Computed values

Q: What does r²SCAN+rVV10 give for CuSiSO2 (Pmc21) (pressurized to 2 GPa) (remark: doubtful: the k-mesh, or the interpolation on it, may be too coarse)?
A: The largest local magnetic moment (spin contribution) is 0.257 Bohr magnetons.